Formula & Symmetry & Functional & K0 [GPa] \\
\hline
La3BiO7 & Cmcm, no. 63 & r2SCAN & 135 \\
Nd2RhGe3 & Pmm2, no. 25 & r2SCAN+rVV10 & 94 \\
CaPbO3 & P-1, no. 2 & r2SCAN & 101 \\
antifluorite Be2C & - & r2SCAN & 207 \\
Zr5MoZn4 & P4/mmm, no. 123 & r2SCAN & 118 \\
HfTa3Ga2 & P4/mmm & r2SCAN & 167 \\
L12 ScIr3 & - & r2SCAN & 265 \\
HgNiO2 & R-3m, no. 166 & r2SCAN & 131 \\
Ca2BiO2(AsO4) & Cmc21, no. 36 & r2SCAN & 71 \\
Y3SiS2 & Immm, no. 71 & r2SCAN+rVV10 & 87 \\
LaAu2In3 & C2/m & r2SCAN & 74 \\
CdMnCr4S8 & F-43m, no. 216 & r2SCAN & 88 \\